monoclinic Ge2SSeTe2 (space group C2) (at the lattice parameters of Sn2SSeTe2) was studied in DFT-PBEsol, where its mean NN distance equals 2.450 Å and its avg. NN distance at the Ge site (4 neighbors) equals 2.543 Å. tetragonal Sc2NbGaC (space group P4/mmm) was studied in BEEF-vdW, where its heat of formation equals -0.52 eV atom⁻¹.